{"compound": "amorphous In-Ga-Zn oxide (In:Ga:Zn = 5:1:6)", "system": "O atom (of a hydroxyl; neighbours In at 2.06 Å (which has 6 O), In at 2.42 Å (5 O); H at 0.983 Å; 0.98 Å from the defect) at interstitial H (charge +1; as a hydroxyl; nearest metals Ga at 2.4 Å, In at 2.6 Å, Zn at 2.9 Å, In at 3.1 Å and In at 3.2 Å), 1 eV broadening, energy scale calibrated to ZnO's measured peak", "method": "r²SCAN with half a core hole", "remark": "not checked against measurements; a learned potential made the glass", "O K-edge XANES peak height (absolute cross section, peak 1 of 3) [Mb]": 0.76, "absolute height of the 2nd of 3 peaks in the oxygen K-edge absorption spectrum [Mb]": 0.96, "σ_abs at the 3rd of 3 O K-edge peaks [Mb]": 1.22}
{"compound": "α-quartz germania", "space_group": "P3121, #152", "system": "Mg substitutional on Ge (Mg(Ge)), Q = +2, S = 2, ~C1", "method": "PBEsol on HSE06 geometries", "remark": "a lower, rearranged state exists; the ground state is unsure; another electronic state than HSE06's", "net unpaired spin on all germanium atoms combined [electrons]": -0.04, "net unpaired spin on all magnesium atoms combined [electrons]": -0.01, "net unpaired spin on all oxygen atoms combined [electrons]": 4.05}
{"compound": "an O vacancy with added H near the interface of amorphous SiO2 on amorphous InGaZnO4", "system": "5.6 Å into the amorphous SiO2 from interface 2", "method": "HSE06", "remark": "one site in one model; shallow levels aren't counted; the passivant doesn't stay bonded at the defect", "most stable defect charge state with the Fermi energy at the amorphous InGaZnO4 valence-band edge [e]": 3, "stable charge state with the Fermi level at the conduction band minimum of a-InGaZnO4 [e]": 1}
{"compound": "Ta5N6", "space_group": "P63/mcm, #193", "system": "one O atom captured by the N monovacancy, 5 Ta and 1 N around the O atom, energy to form the vacancy counted, O2 gas as the O source, removed N placed in a pure N reservoir", "method": "RPBE on rescaled r²SCAN geometries", "remark": "not checked against measurements; the real crystal is probably full of vacancies, unlike this ideal one", "heat of solution without zero-point correction [eV]": -1.13, "solution energy including r2SCAN zero-point energy [eV]": -1.10}
{"compound": "amorphous In2O3", "system": "In atom (neighbours O at 2.06, 2.14, 2.16 and 2.18 Å; H at 1.88 Å; nearest metal In at 3.21 Å; 1.88 Å from the defect) at an O vacancy holding one H (charge +1; as H on metal; the missing O was bonded to 4 In; nearest metals In at 1.9 Å, In at 2.2 Å, In at 2.2 Å, In at 2.7 Å and In at 3.4 Å)", "method": "HSE06 on r²SCAN geometries", "remark": "such values missed their lab check, which had only other elements; a learned potential made the glass", "QCC C_Q for In-115 [MHz]": 182, "EFG asymmetry parameter η": 0.14}
{"compound": "gaseous BMe3(SMe2)⁺", "system": "doublet, cation of: (dimethyl sulfide)trimethylboron", "method": "ωB97X-D3(BJ)", "ZPE [eV]": 5.223}
{"compound": "α-Al2O3", "space_group": "R-3c", "system": "C on Al's site next to Ca on Al's site, charge +1, spin 1/2, about C1 symmetry, nucleus: Al with 6 O at 1.80 to 2.00 Å, 1.8 Å from the atom with the most spin", "method": "HSE06", "remark": "a lower, rearranged state exists", "²⁷Al CQ [MHz]": -5.92, "EFG asymmetry parameter η": 0.49, "spin density integrated over the atom's Voronoi cell [electrons]": -0.003, "local s-channel spin population (PAW-sphere projection) [electrons]": -0.002, "p-orbital spin population in the atom's PAW sphere [electrons]": -0.004}
{"compound": "N-incorporated SiO2 on the polar surfaces of 4H-SiC", "system": "interstitial H (charge 0; spin moment 1 μB; 1.1 Å into the amorphous SiO2 from the interface at the Si face (0001) of 4H-SiC; nearest its centre are H at 0.0 Å, C at 1.1 Å and H at 1.8 Å) in a stack", "method": "PBEsol on HSE06 geometries", "remark": "atoms' shifts narrowly missed their lab check; one small model of the interface", "defect-induced initial-state O 1s core-level shift for one atom 3.9 Å from the defect center [eV]": -0.07, "defect-induced initial-state C 1s core-level shift for one atom 3.9 Å from the defect center [eV]": 0.11}
{"compound": "indium phosphide", "space_group": "F-43m, #216", "system": "In-site Mn at a perfect 60° dislocation with In core, Burgers vector 1/2⟨110⟩, line along ⟨110⟩, glide plane (111), core structure: glide set, with a 5/7 ring and a single period, one defect per 16.7 Å of line", "method": "r²SCAN", "remark": "this method missed its lab check in Si", "Eb to the dislocation (q = 0, Eb > 0 attractive) [eV]": 0.55}
{"compound": "gas-phase abstraction pathway from MoCl5 + GeH3 to MoCl4 + GeH3Cl", "method": "ωB97M-V//ωB97X-D3(BJ)", "remark": "this method missed its lab check on transition metals' reaction enthalpies", "enthalpy of reaction at 298 K [kJ mol⁻¹]": -249.2, "reaction Gibbs energy ΔrG at 100 °C and 1 bar [kJ mol⁻¹]": -248.3, "reaction Gibbs energy ΔrG at 200 °C and 1 bar [kJ mol⁻¹]": -247.6, "reaction Gibbs energy ΔrG at 300 °C and 1 bar [kJ mol⁻¹]": -246.8, "reaction Gibbs energy ΔrG at 400 °C and 1 bar [kJ mol⁻¹]": -245.9}
{"compound": "In-Zn-O in the amorphous phase (In:Zn at. ratio 1:3)", "system": "O atom (bonded to 1 In and 3 Zn; 3.49 Å from the defect) at interstitial H (charge -1; as H on metal; nearest metals Zn at 1.6 Å, Zn at 1.7 Å, In at 3.0 Å, Zn at 3.0 Å and In at 3.1 Å)", "method": "HSE06 on r²SCAN geometries", "remark": "such values missed their lab check; a learned potential made the glass; the structure isn't a minimum in HSE06; usually not the lowest form at this charge", "¹⁷O quadrupole coupling C_Q (eQV_zz/h) [MHz]": 3.15}
{"compound": "scandium-doped ZrO2 in the polar Pca2_1 phase, Sc on 12.5% of cation sites with compensating V_O on 3.12% of O sites", "system": "0% biaxially strained (111) film, disorder represented by a single Zr28Sc4O62 SQS, concerted polarization flip along the tetragonal pathway", "method": "HSE06 on r²SCAN+rVV10 geometries", "remark": "the polar phase is strongly distorted", "computed VBM–CBM gap (at the transition state) [eV]": 5.36}
{"compound": "the reaction ScCp3* → ScCp2* + (Cp)* on Al/Sc-terminated Al3Sc(111) precovered with 6.9 H per nm²", "system": "2.03 nm² cell", "method": "RPBE//rev-vdW-DF2", "remark": "the surface itself rearranges; the search may have missed a lower arrangement of the layer; any barrier to entering the layer is left out; only an estimate, as no saddle converged", "energy of the activated complex relative to the reactant in the gas phase [eV]": 0.75}
{"compound": "Ge(111) with one H on every top Ge atom after H→F exchange of 0.8 per nm²", "system": "surface unit cell of 1.25 nm²", "method": "rev-vdW-DF2//r²SCAN+rVV10", "remark": "r2SCAN+rVV10 missed its lab check on level shifts", "shift of the vacuum level from the unmodified surface, relative to the potential deep in the slab [eV]": 0.29}
{"compound": "the reaction Si2Cl6* → SiCl2SiCl3* + Cl* on Si-terminated NiSi2(111) precovered with 15.6 Ni per nm²", "system": "1.15 nm² cell", "method": "rev-vdW-DF2", "remark": "this method missed its lab check on clean surfaces' barriers; the saddle is mainly another motion than the bond's breaking", "energy barrier for the surface reaction from the adsorbed initial state [eV]": 0.12, "energy of the activated complex relative to the reactant in the gas phase [eV]": -0.90}
{"compound": "4H-SiC", "space_group": "P63mc", "system": "Fe on Si's site, 4H polytype, hexagonal (h) Si site, charge +2, 2 unpaired electrons, no free-carrier scattering, 1e20 defects/cm³, averaged over directions", "method": "r²SCAN + T-matrix and Boltzmann transport", "remark": "this method missed its lab check on dopants that give free carriers; the defect's scattering is probably a little low; leaves out scattering by the defect's spin or reorientation", "phonon thermal conductivity at room temperature with defect-induced force-constant changes but no mass difference [W/mK]": 308}
{"compound": "the gas-phase abstraction Mo((CH3)3CN)2(N(CH3)2)2 + H → Mo((CH3)3CN)2(CH3NCH2)(N(CH3)2) + H2", "method": "ωB97M-V//ωB97X-D3(BJ)", "quantum tunnelling correction factor at 100 °C from the Eckart model for the highest transition state": 2, "quantum tunnelling correction factor at 200 °C from the Eckart model for the highest transition state": 1.6, "quantum tunnelling correction factor at 300 °C from the Eckart model for the highest transition state": 1.4, "quantum tunnelling correction factor at 400 °C from the Eckart model for the highest transition state": 1.3}
{"compound": "diamond cubic Si", "space_group": "Fd-3m", "system": "Bi on Si's site next to interstitial F, net spin 0 μB at charge +2 and 1 μB at charge +1", "method": "HSE06", "remark": "one charge is never the lowest (negative U); the pair isn't bound at some charges", "(2+/+) double donor level above the valence band [eV]": 0.78, "(2+/+) double donor level below the conduction band [eV]": 0.36}
{"compound": "F diffusion from a deeper to a shallower site at Co/Si-terminated CoSi2(110)", "system": "1.2 × 10¹⁴ F atoms/cm², migration from the most favorable site 2.15–4.3 Å deep to the most favorable one no deeper than 2.15 Å", "method": "BEEF-vdW on rescaled rev-vdW-DF2 geometries", "remark": "not checked against measurements; not the effective barrier, as the route passes a lower minimum that would trap the atom", "saddle-point energy relative to the initial site, ZPE not included [eV]": 0.63}
{"compound": "amorphous La2Hf2O7", "system": "reaction La-O + NH3 → La-NH2 + H-O of one molecule with one La-O bond, at one 2.43 Å bond picked for a low transition state, with the attacked La bonded to 5 O, and the leaving O to 1 Hf and 2 La at angles of 118° and 129° to the bond", "method": "r²SCAN+rVV10", "remark": "barely checked against measurements; a learned potential made the glass; other bonds change too; probably about 0.2 eV too low, to judge by coupled cluster on molecules; the search is unsure in glasses with a metal; the attacked bond doesn't fully break", "TS energy (relative to the isolated molecule and bare glass) [eV]": 0.16, "Ea (from the molecule's lowest state next to the bond) [eV]": 0.26}
{"compound": "molybdenum mononitride", "space_group": "Pnma, #62", "system": "one Ar atom captured by the N monovacancy", "method": "PBEsol on rescaled r²SCAN geometries", "remark": "not checked against measurements; the small cell strains the interstitial, raising its energy", "log10 of the vacancy-to-host-atom ratio at which half of the argon is trapped at 100 °C": -54.3, "log10 of the vacancy-to-host-atom ratio at which half of the argon is trapped at 400 °C": -30.1, "log10 of the vacancy-to-host-atom ratio at which half of the argon is trapped at 800 °C": -18.8}
{"compound": "third transition state in the aqueous cleavage of the Si-N bond of Si(NH2)2(OH)-N(SiH3)2 (a cluster model of silicon nitride) by H3PO4 with H3O⁺", "system": "3 further explicit waters, etchant at 1 mol/L, its parts already together, associative path; at this point: Si-O forms and H transfer", "method": "B3LYP-D4/C-PCM", "Si-N bond distance (bond to the leaving group) [angstrom]": 1.803, "imaginary frequency (absolute value) [1/cm]": 645, "forming Si–O bond distance [angstrom]": 1.936, "bond angle between the attacking and departing groups [deg]": 176}
{"compound": "PtAl", "space_group": "P213, #198", "system": "unsupported (100) film with a thickness of 4.88 nm, made, 40 atomic planes, Al/Pt-terminated top and bottom, each cut 0.92 Å above the next Al/Pt plane, 300 K, J ∥ higher-σ in-plane <100> axis, site-projected within atomic spheres", "method": "r²SCAN", "relative contribution of atomic layer 31 from the top (aluminum and platinum) to the ballistic conductance [%]": 1.9, "relative contribution of atomic layer 32 from the top (aluminum and platinum) to the ballistic conductance [%]": 2.0, "relative contribution of atomic layer 33 from the top (aluminum and platinum) to the ballistic conductance [%]": 2.1, "relative contribution of atomic layer 34 from the top (aluminum and platinum) to the ballistic conductance [%]": 2.3, "relative contribution of atomic layer 35 from the top (aluminum and platinum) to the ballistic conductance [%]": 2.5, "relative contribution of atomic layer 36 from the top (aluminum and platinum) to the ballistic conductance [%]": 2.9}
{"compound": "ruthenium monosilicide", "space_group": "Pm-3m, #221", "system": "Li impurity, element-rich limits at μi = μi(pure element) or where a vacancy formation energy reaches zero, other compounds neglected", "method": "PBEsol on r²SCAN geometries", "remark": "not checked against measurements", "equilibrium Ea for interstitial diffusion from the ground-state site, Ru-rich [eV]": 6.78, "equilibrium Ea for interstitial diffusion from the ground-state site, Si-rich [eV]": 5.86}